Calculated properties

Compound; Space group; Functional; Result
K3RhO4; I4/mmm, no. 139; MACE-MPA-0 (machine-learned potential); "VRH shear modulus G 16.08 GPa; aggregate Young's modulus Y (VRH) 41.88 GPa; C11 84.33 GPa; C12 43.11 GPa; C13 13.85 GPa; C33 41.11 GPa"
ScAgNiGa; P63mc, no. 186; PET-OMat-S (machine-learned potential); "VRH shear modulus G 38.91 GPa; aggregate Young's modulus Y (VRH) 103.8 GPa; C11 165.8 GPa; C12 97.85 GPa; C13 64.80 GPa; C33 155.9 GPa"
SrPdNiZn5; Imm2; PET-OMat-S (machine-learned potential); "VRH shear modulus G 22.01 GPa; aggregate Young's modulus Y (VRH) 57.86 GPa; Poisson's ratio (Voigt–Reuss–Hill average) 0.315; longitudinal wave velocity of the polycrystalline aggregate 3.529 km/s; transverse wave speed cT in a polycrystalline solid 1.835 km/s; Debye temperature (elastic) 231.5 K"
Zn5In2O8; I-4m2, no. 119; SevenNet-0 (machine-learned potential); "VRH shear modulus G 29.88 GPa; aggregate Young's modulus Y (VRH) 81.00 GPa; C11 143.2 GPa; C12 44.21 GPa; C13 85.79 GPa; C33 128.8 GPa"
Mg5CoS6; C2/m; PET-OMat-S (machine-learned potential); "VRH shear modulus G 50.34 GPa; aggregate Young's modulus Y (VRH) 121.3 GPa; Poisson's ratio (Voigt–Reuss–Hill average) 0.205; longitudinal wave velocity of the polycrystalline aggregate 6.752 km/s; transverse wave speed cT in a polycrystalline solid 4.113 km/s; Debye temperature (elastic) 522.6 K"
PtCoAl; P-62m; EAM (force field); "VRH shear modulus G 14.38 GPa; aggregate Young's modulus Y (VRH) 41.80 GPa; relative energy E_rel (reference: C2/m structure) 267.9 meV/atom; Poisson's ratio (Voigt–Reuss–Hill average) 0.454; longitudinal wave velocity of the polycrystalline aggregate 3.903 km/s; transverse wave speed cT in a polycrystalline solid 1.136 km/s"
KCrOsO6; P312, no. 149; PET-OMat-S (machine-learned potential); "VRH shear modulus G 23.15 GPa; aggregate Young's modulus Y (VRH) 60.21 GPa; C11 141.5 GPa; C12 75.22 GPa; C13 11.83 GPa; C33 53.92 GPa"
RbFeF6; R-3, no. 148; r2SCAN meta-GGA; "VRH shear modulus G 9.66 GPa; aggregate Young's modulus Y (VRH) 24.78 GPa; C11 38.35 GPa; C12 10.52 GPa; C13 6.45 GPa; C33 47.24 GPa"
Cu2In4AsPSe4; C222; PET-OMAD-S (machine-learned potential); "VRH shear modulus G 23.02 GPa; aggregate Young's modulus Y (VRH) 61.15 GPa; Poisson's ratio (Voigt–Reuss–Hill average) 0.328; longitudinal wave velocity of the polycrystalline aggregate 4.015 km/s; transverse wave speed cT in a polycrystalline solid 2.030 km/s; Debye temperature (elastic) 231.8 K"
Ba2Sr2SiGe; P-4m2; r2SCAN meta-GGA; "VRH shear modulus G 13.90 GPa; aggregate Young's modulus Y (VRH) 35.45 GPa; C11 43.88 GPa; C12 24.36 GPa; C13 10.72 GPa"
FeCoNi2; I4/mmm; PET-OMat-S (machine-learned potential); "VRH shear modulus G 89.37 GPa; aggregate Young's modulus Y (VRH) 232.0 GPa; C11 248.0 GPa; C12 180.4 GPa; C13 144.9 GPa; C33 287.3 GPa"
FeIr3Ga4; Im-3m; PET-OMat-S (machine-learned potential); "VRH shear modulus G 82.74 GPa; aggregate Young's modulus Y (VRH) 219.1 GPa; C11 314.3 GPa; C12 153.5 GPa; C44 84.35 GPa; Poisson's ratio (Voigt–Reuss–Hill average) 0.324"
Rb5RhTeO2; P4/mmm, no. 123; BEEF-vdW; "VRH shear modulus G 9.10 GPa; aggregate Young's modulus Y (VRH) 23.32 GPa; C11 31.79 GPa; C12 6.76 GPa; C13 11.18 GPa; C33 40.23 GPa"
SrCaMg4Cu4; P-1; PET-OMat-S (machine-learned potential); "VRH shear modulus G 17.33 GPa; aggregate Young's modulus Y (VRH) 45.46 GPa; Poisson's ratio (Voigt–Reuss–Hill average) 0.312; longitudinal wave velocity of the polycrystalline aggregate 4.211 km/s; transverse wave speed cT in a polycrystalline solid 2.203 km/s; Debye temperature (elastic) 260.7 K"
Sr2ScO3F; P4/nmm, no. 129; SevenNet-l3i5 (machine-learned potential); "VRH shear modulus G 41.29 GPa; aggregate Young's modulus Y (VRH) 107.9 GPa; C11 150.4 GPa; C12 64.82 GPa; C13 62.08 GPa; C33 157.9 GPa"
W3Co3Al2; R32, no. 155; MACE-MPA-0 (machine-learned potential); "VRH shear modulus G 27.57 GPa; aggregate Young's modulus Y (VRH) 79.56 GPa; C11 283.0 GPa; C12 229.0 GPa; C13 182.5 GPa; C33 340.4 GPa"
Li3WO3H3; R3, no. 146; vdW-DF; "VRH shear modulus G 18.28 GPa; aggregate Young's modulus Y (VRH) 48.18 GPa; C11 96.63 GPa; C12 35.65 GPa; C13 18.38 GPa"
In5N2P3; Imm2; PET-OMat-S (machine-learned potential); "VRH shear modulus G 35.40 GPa; aggregate Young's modulus Y (VRH) 91.28 GPa; Poisson's ratio (Voigt–Reuss–Hill average) 0.289; estimated Vickers hardness (empirical correlation) 5.345 GPa; longitudinal wave velocity of the polycrystalline aggregate 4.742 km/s; transverse wave speed cT in a polycrystalline solid 2.581 km/s"
CrMnRh4Al2; P4/mmm, no. 123; DFT (PBEsol); "VRH shear modulus G 96.96 GPa; aggregate Young's modulus Y (VRH) 253.0 GPa; C11 368.1 GPa; C12 102.3 GPa; C13 178.0 GPa; C33 292.3 GPa"
Ti2Al3; I4/mmm, no. 139; PET-OMat-S (machine-learned potential); "VRH shear modulus G 55.59 GPa; aggregate Young's modulus Y (VRH) 142.4 GPa; C11 184.4 GPa; C12 55.38 GPa; C13 92.14 GPa; C33 127.5 GPa"
CrAlF6; R-3, no. 148; MACE-MPA-0 (machine-learned potential); "VRH shear modulus G 49.24 GPa; aggregate Young's modulus Y (VRH) 97.72 GPa; C11 82.74 GPa; C12 -25.72 GPa; C13 20.02 GPa; C33 132.1 GPa"
Ru7RhNi2; P3m1, no. 156; PET-OMat-S (machine-learned potential); "VRH shear modulus G 134.6 GPa; aggregate Young's modulus Y (VRH) 345.6 GPa; C11 464.4 GPa; C12 171.1 GPa; C13 157.9 GPa; C33 493.0 GPa"
PtCoNi14; Amm2, no. 38; EAM (force field); "VRH shear modulus G 75.42 GPa; aggregate Young's modulus Y (VRH) 198.1 GPa; Poisson's ratio (Voigt–Reuss–Hill average) 0.313; longitudinal wave velocity of the polycrystalline aggregate 5.240 km/s; transverse wave speed cT in a polycrystalline solid 2.733 km/s; Debye temperature (elastic) 408.6 K"
VCoFe6Pt2Ni6; Cm; PET-OMat-S (machine-learned potential); "VRH shear modulus G 74.32 GPa; aggregate Young's modulus Y (VRH) 196.0 GPa; Poisson's ratio (Voigt–Reuss–Hill average) 0.319; longitudinal wave velocity of the polycrystalline aggregate 5.212 km/s; transverse wave speed cT in a polycrystalline solid 2.688 km/s; Debye temperature (elastic) 391.6 K"